According to r2SCAN + T-matrix and Boltzmann transport, a vacancy on O's site in GaInZnO4 in R3m (ordered structure, O site coordinated by 1 Zn and 3 In, neutral charge state, defect concentration 1×10²⁰ cm⁻³) (remark: this method missed its lab check; the real, disordered material conducts heat much less well; a lower structure may have been missed; this charge state may not be the stable one) has a κL (⊥ c, 300 K) of 18.9 W m-1 K-1 and a lattice thermal conductivity along the c axis at 300 K of 14.1 W m-1 K-1. According to r2SCAN+rVV10, an anatase TiO2 supercell of 8 formula units with 2 Ti replaced by B and 1 O vacancy (stress-free P1 structure, lowest-energy arrangement identified, parent anatase axes, a ≤ b) (remark: this method missed its lab check; the anatase cell is probably only metastable) has an ω_soft (E ∥ a) of 113 1/cm, an ω_soft (E ∥ b) of 284 1/cm, a soft TO mode frequency for E ∥ c of 445 1/cm, a soft-mode dielectric strength normalised to the sum over all polar phonons (E ∥ a) of 0.11, a soft-mode fraction of the ionic dielectric constant along b of 0.13 and a fraction of the c-axis ionic permittivity due to the soft mode of 0.15. According to r2SCAN+rVV10, polar orthorhombic (Pca21) HfO2 with La on 6.25% of the cation sites, Ce on 3.12% of the cation sites and compensating vacancies on 1.56% of the O sites (stress-free, one quasi-random Hf29La2CeO63 cell, uniform polarization reversal with the polar and spacer layers swapping roles) has an anion switching displacement relative to the cations (mean) of 0.506 Å and an effective charge of an anion over its travel of -1.94 e. At the ωB97X-D3(BJ) level, the reactant complex of the gas-phase oxidative addition Ir(acac)(CO) + H2O → IrH(acac)(OH)(CO) (singlet; acac: acetylacetonate) shows a scissile O–H bond distance of 0.97 Å, a MBO(O–H) for the bond broken during the reaction of 0.94, a d(Ir–O) for the bond formed by the reaction of 2.13 Å, an iridium-oxygen bond order from Mayer analysis for the bond that the reaction forms of 0.42, a d(Ir–H) for the bond formed by the reaction of 2.49 Å and an iridium-hydrogen bond order from Mayer analysis for the bond that the reaction forms of 0.00. At the ωB97M-V//ωB97X-D3(BJ) level, the reaction IrFCl2⁺(g) → IrFCl⁺(g) + Cl(g) (remark: not checked against measurements; a ground state's spin is unsure) shows a 0 K dissociation energy of 2.76 eV. At the a collision-limit estimate on CCSD(T)//PBE0-D3(BJ) level, the gas-phase reaction In(NMe2)2(OH) → In(NMe2)(OH) + NMe2 (remark: not checked against measurements; the program warned about an electronic state) shows an upper limit of log10 k∞ (k∞ in s⁻¹) at 200 °C of -6.2, an upper limit of log10 k∞ (k∞ in s⁻¹) at 300 °C of -1.7 and an upper limit of log10 k∞ (k∞ in s⁻¹) at 400 °C of 1.5. At the transition-state theory on optB88-vdW//r2SCAN+rVV10 level, the reaction [C4H10O3P]* + Mo(cht)(CO)3 → [C4H10O3P]Mo(cht)(CO)2* + CO (Mo(cht)(CO)3 = tricarbonyl(cycloheptatriene)molybdenum) at a full inhibitor layer of butylphosphonic acid (bound by BuPO3H2 + OH* → PC4H10O3* + H2O; 3.4 per nm²) on a-SiO2 slab with 4.1 surface OH per nm² (10 Pa gas pressure, 1.45 nm² cell) (remark: not checked against measurements; a spectator ligand has slipped on or left its metal; an unconfirmed saddle; one patch of a glass that a learned potential made; the slab has a lower form; with estimated vibrations) shows an Ea(from adsorbed state, 250 °C) in the Arrhenius rate law of 1.59 eV, a log10[k(250 °C)/s⁻¹] for the adsorbed precursor state reacting of -2.7, a decadic logarithm of the reverse reaction rate constant, k in s⁻¹, at 250 °C of 8.7 and a base-10 logarithm of the reactive sticking coefficient, 250 °C of -14.4. At the HSE06 on r2SCAN geometries level, the inclusion of four cubically stacked layers on (0001) in BeO in P6_3mc (both interfaces combined) shows an electron potential-energy step across the fault, towards the cation face of -0.530 eV. According to r²SCAN, an O atom (bonded to 3 In and 1 Zn; 3.27 Å from the defect) at an O vacancy holding one H (charge +1; as H on metal; the missing O was bonded to 3 In; nearest metals In at 2.1 Å, In at 2.3 Å, In at 2.4 Å, In at 2.9 Å and Zn at 3.2 Å) in amorphous In-Ga-Zn-O (In:Ga:Zn = 10:1:1) (remark: not checked against measurements; a learned potential made the glass; without the cell's charged background, about 0.2 eV higher per unit of positive charge; with the core hole its sign may differ) has a ΔEB(O 1s, initial state) with respect to the pristine-film O average of 0.48 eV and an initial-state O 1s core-level shift (CLS) from the same atom's binding energy in the pristine structure of 0.16 eV. At the LAK on r2SCAN geometries level, In-doped Si (Fd-3m, 9.2×10²⁰ cm⁻³, 1.85 at.% substitutional In) (neutral dopants in a periodic supercell, undoped r2SCAN lattice parameters, without SOC) (remark: not checked against measurements; its carriers are neither clearly free nor bound; the valence band edge is ill-defined) shows a calculated mean energy of the in-gap dopant band (VBM = 0) of 0.05 eV, a calculated lower edge of the in-gap impurity band relative to the VBM of -0.15 eV, a calculated upper limit of the impurity-induced band of gap states above the valence band maximum (VBM) of 0.33 eV, a degree of filling of the impurity band in the forbidden gap of 64 %, a dopant (In) contribution to the in-gap defect band of 17 % and a weight on the first coordination shell of In of the impurity band (IB) within the bandgap of 25 %. According to LAK on r2SCAN geometries, Si3Ge (P-4m2) doped with aluminum to 7.5×10²⁰ cm⁻³ (2.08% of the silicon sites) (ordered alloy, periodic array of neutral dopants, site beside 2 Si and 2 Ge, at the undoped r2SCAN lattice, site symmetry mm2, no spin-orbit coupling) (remark: not checked against measurements; another form is close in energy, and other methods may prefer it) has a distance of the Fermi level below the top of the valence band when as many holes are added to the undoped host's rigid bands of 0.279 eV and a rigid-band DOS at EF of the host at the same p-type carrier concentration of 4.5e+21 per eV per cm³. At the rev-vdW-DF2 level, an antiparallel bilayer of WSi2N4 midway between AbBcBbA BaAcAaB and AbBcBbA CbBaBbC stacking (sites lettered from the bottom, anions in capitals) (remark: not checked against measurements; sensitive to the choice of valence shells) shows an energy relative to AbBcBbA BaAcAaB stacking of 32.25 meV per unit cell and a perpendicular distance between facing atomic planes of neighbouring layers of 3.090 Å. At the transition-state theory on rev-vdW-DF2//r2SCAN+rVV10 level, tetrakis(dimethylamido)hafnium adsorbed on a full inhibitor layer of trichloro(propyl)silane (bound by Si(nPr)Cl3 + H* → SiC3H7Cl2* + HCl; 2.6 per nm²) on NH2/NH-terminated amorphous Si3N4 (4.3 NH2/nm², 4.3 NH/nm²) (in-plane cell area 1.16 nm²) (remark: not checked against measurements; one patch of a glass that a learned potential made; the slab has a lower form; with estimated vibrations) shows a log10 of the first-order rate constant for molecular desorption in s⁻¹ at 150 °C of 12.2. At the LAK on r2SCAN geometries level, a Ga atom (neighbours O at 1.80, 1.90 and 1.92 Å; nearest metal In at 3.03 Å; 2.33 Å from the defect) with the most spin in its sphere at an O vacancy holding one H (charge 0; as H on metal; the missing O was bonded to 1 In and 3 Ga; nearest metals Ga at 1.7 Å, In at 2.2 Å, Ga at 2.3 Å, Ga at 2.4 Å and Ga at 3.0 Å) in amorphous In-Ga-Zn-O (In:Ga:Zn = 1:3:2) (remark: not checked against measurements; a learned potential made the glass; the isotropic part lacks core polarization; this form is never the stable one in HSE06) shows an a_iso for ⁶⁹Ga of 1599 MHz, a principal value of A(⁶⁹Ga) with the smallest magnitude of 1531 MHz, a ⁶⁹Ga hyperfine coupling Ayy (intermediate-magnitude principal value) of 1532 MHz and a largest-magnitude principal component of the gallium-69 hyperfine interaction of 1736 MHz. At the r2SCAN+rVV10 level, tetragonal (P42/nmc) Hf0.5Zr0.5O2 with Dy on 6.25% of the cation sites and compensating vacancies on 1.56% of the O sites (stress-free, one quasi-random Hf15Zr15Dy2O63 cell) shows a crystal density of 8.348 g/cm^3 and an effective phonon frequency of the polar modes of 200 1/cm. At the r2SCAN-D4//ωB97X-D3(BJ) level, gaseous CF3C≡CF (name: tetrafluoropropyne) (remark: this method's mean absolute error is over its lab check's limit) shows an ionisation energy (vertical) of 11.62 eV and an adiabatic electron affinity (EA_a) of 1.05 eV.